Calculated properties

WC gives the Ba₂InPbP (010) surface (P2₁/m, #11) (9.5-Å-thick slab) (remark: doubtful: it includes the strain energy of another functional's geometry) a specific surface energy of 0.60 J m-2. MEAM (force field) predicts that the Co₂Pt₃ (110) surface (I4/mmm, #139) (3.8-Å-thick slab) has a specific surface energy of 2.30 J m-2. r²SCAN gives ScIr₂As₂ (Fmmm, #69) a density of states within about 0.4 eV of the Fermi energy of 0.551 states/eV per atom. vdW-DF3-opt2 gives a cadmium dopant on a nickel site (CdNi) in hexagonal Ni₃Sn (on 1 of 18 sublattice sites) a density of states within about 0.4 eV of the Fermi energy of 0.741 states/eV per atom. r²SCAN predicts that a hafnium dopant on a tantalum site (HfTa) (15-fold site) in Ta₃AlC (Cmcm, #63) (x_Hf = 8.33%) has a density of states within about 0.4 eV of the Fermi energy of 0.376 states/eV per atom. PBEsol gives the Au₂Al (001) surface (I4₁/amd, #141) (17.1-Å-thick slab) (remark: doubtful) a specific surface energy of 0.66 J m-2. PBEsol predicts that Ni substituting for Ru (8-fold site) in Ru2RhCoAl4 (R3m) (1 in 8) has a density of states within about 0.4 eV of the Fermi energy of 0.453 states/eV per atom. r²SCAN predicts that the (111) surface of La2NiGa6 (Fm-3m) (5.1 Å film) has a density of states within about 0.2 eV of the Fermi energy of 0.653 states/eV per atom.